pristine W(110), surface W atom (bonded to 10 W, and to N of the adsorbate; 0.1 Å above the adsorbate-free surface's top heavy atom) beside intact adsorbed trimethyl(pyrrolidino)silane, coverage 0.88 × 10¹⁴ cm⁻²
functional: r2SCAN ΔSCF on r2SCAN+rVV10 geometries
remark: its lab check passed, but had no case like this
W 4f7/2 core-level binding energy relative to E_F (calibrated against one experimental peak): 31.35 eV
XPS chemical shift of W 4f7/2 from the substrate component: -0.05 eV
initial-state W 4f7/2 chemical shift referenced to the substrate signal: 0.14 eV
final-state relaxation term in BE(W 4f7/2) − BE(substrate W 4f7/2): -0.19 eV

pristine Ir(111), W atom (bonded to O and 4 Cl, and to 2 Ir of the surface) of intact adsorbed WOCl4, coverage 0.98 × 10¹⁴ cm⁻²
functional: PBEsol ΔSCF on r2SCAN+rVV10 geometries
remark: its lab check passed, but had no case like this; partly dissociated, with a bond stretched by over 18%; its calibration, in a metal, may not carry over; at best metastable, as a reacted form is lower; less sure for a transition metal in a compound
W 4f7/2 core-level binding energy relative to E_F (calibrated against one experimental peak): 32.84 eV

bare monoclinic HfO2(-111), W atom (in Cl5W; bonded to 5 Cl, and to O of the surface) of reacted WCl6 (split into Cl5W (on Hf and O) and Cl (on Hf)), coverage 0.76 per nm²
functional: HSE06 ΔSCF on r2SCAN+rVV10 geometries
remark: its lab check passed, but had no case like this; its calibration, in a metal, may not carry over; other products may be lower; less sure, as electrons probably drifted into a level that the hole pulls down; less sure for a transition metal in a compound
binding energy E_b of the tungsten 4f7/2 level with respect to the vacuum level of the surface without adsorbates (calibrated to one measured line): 41.57 eV

uncovered (111) face of CoSi2 with a terminal silicon–cobalt–silicon trilayer, W atom (in Cl2OW; bonded to O and 2 Cl, and to 3 Si and 3 Co of the surface) of reacted WOCl4 (split into Cl2OW (on Co and Si), Cl (on Si) and Cl (on Co and Si)), coverage 0.91 × 10¹⁴ cm⁻²
functional: PBEsol ΔSCF on r2SCAN+rVV10 geometries
remark: its lab check passed, but had no case like this; its calibration, in a metal, may not carry over; other products may be lower; less sure for a transition metal in a compound
W 4f7/2 core-level binding energy relative to E_F (calibrated against one experimental peak): 31.87 eV

Si0.5Ge0.5(100), with OH on each dimer's Si and H on its Ge, on alternate sides of the row, W atom (in F5W; bonded to 5 F, and to O of the surface) of the adsorbed product of the step O-H* + WF6 → O-WF5* + HF, coverage 0.82 per nm²
functional: PBEsol ΔSCF on r2SCAN+rVV10 geometries
remark: its lab check passed, but had no case like this; one random arrangement of the alloy; its calibration, in a metal, may not carry over; the product may have lower forms; less sure, as electrons probably drifted into a level that the hole pulls down; functionals disagree widely; less sure for a transition metal in a compound
binding energy E_b of the tungsten 4f7/2 level with respect to the vacuum level of the surface without adsorbates (calibrated to one measured line): 39.64 eV

monoclinic HfO2(010) between W(110) electrodes with 5.6 more O per nm², W atom (bonded to 1 H at 1.86 Å and 10 W at 2.66 to 3.23 Å; bonded to the added H; 2.1 Å into the electrode from the electrode's outer plane) at interstitial H (3.3 Å into the electrode from the electrode's outer plane) in a stack
functional: LAK ΔSCF on r2SCAN geometries
remark: atoms' shifts narrowly missed their lab check; one small model of the interface
W 4f7/2 BE (vs. E_F, calibrated to one measured line): 31.33 eV
W 4f BE shift vs. the mean BE inside the defect-free electrode: 0.18 eV

bare (001) surface of C54-TiSi2, W atom (in C6O5W; bonded to 6 C) of reacted W(CO)6 (split into C6O5W (on Si and Ti) and O (on Si and Ti)), coverage 0.64 × 10¹⁴ cm⁻²
functional: r2SCAN ΔSCF on r2SCAN+rVV10 geometries
remark: its lab check passed, but had no case like this; the thin slab distorts; the surface is metastable, as it has a lower form; its calibration, in a metal, may not carry over; other products may be lower; less sure for a transition metal in a compound
W 4f7/2 core-level binding energy relative to E_F (calibrated against one experimental peak): 31.74 eV

bare (010) surface of NiSi (space group Pnma, b < a and b < c), W atom (bonded to 4 N, and to Ni of the surface) of intact adsorbed W(NtBu)2(NMe2)2, coverage 0.44 × 10¹⁴ cm⁻²
functional: RPBE ΔSCF on r2SCAN+rVV10 geometries
remark: its lab check passed, but had no case like this; the thin slab distorts; the surface is metastable, as it has a lower form; partly dissociated, with a bond stretched by over 18%; its calibration, in a metal, may not carry over; less sure for a transition metal in a compound
W 4f7/2 core-level binding energy relative to E_F (calibrated against one experimental peak): 32.41 eV